Calculated properties

[binary-encounter-Bethe (BEB) theory on G0W0 levels//ωB97X-D3(BJ)] gaseous 1-C4H8, name: 1-butene (remark: not checked against measurements): Maxwellian electron-impact ionization rate coefficient at T_e = 2 eV = 2.2e-16 m³/s, Maxwellian electron-impact ionization rate coefficient at T_e = 3 eV = 1.9e-15 m³/s, Maxwellian electron-impact ionization rate coefficient at T_e = 5 eV = 1.4e-14 m³/s, Maxwellian electron-impact ionization rate coefficient at T_e = 10 eV = 7.5e-14 m³/s
[PBEsol ΔSCF on HSE06 geometries] amorphous Al2O3 on amorphous InGaZnO4, O atom (bonded to 1 Zn at 1.95 Å, 1 Ga at 1.97 Å and 1 In at 2.21 Å; 2.9 Å from the defect's centre; 5.4 Å into the amorphous InGaZnO4 from the interface) at interstitial O (charge -2; 6.4 Å into the amorphous InGaZnO4 from the interface) in a stack (remark: atoms' shifts narrowly missed their lab check; one small model of the interface; includes a wider rearrangement of the stack): O 1s core-level shift relative to the same atom in the defect-free structure = -0.76 eV, O 1s binding-energy shift excluding final-state screening, vs. the same atom with no defect = -0.70 eV, screening part of the defect-induced O 1s core-level shift (same atom, with vs. without the defect) = -0.06 eV
[B2GP-PLYP-D3(BJ)//ωB97X-D3(BJ)] gas-phase ion-pair formation e⁻ + PtF(acac) → PtF⁻ + acac⁺ (rearranged) + e⁻, acac: acetylacetonato (remark: not checked against measurements): reaction threshold energy from thermochemistry at 0 K = 9.87 eV
[DD-r²SCAN] rutile SnO2 (P42/mnm, #136), mercury at the tin position, net magnetization 1 μB (q = +1), 2 μB (q = 0) (remark: from an extrapolated curve; such barriers missed their lab check, and real ones can be far lower): E_b,p (classical, CC diagram, q = 0 before capture) = 0.01 eV